Ti_3 cluster on Si(111):H with each top-layer Si atom bonded to one H, lowest form found, including any reaction with the surface | PBEsol (remark: the same calculation in r2SCAN+rVV10 missed its lab check; it reacts with the surface, and a lower structure may well be missing) | energy per atom to break the cluster up completely into isolated adatoms on the surface: 0.92 eV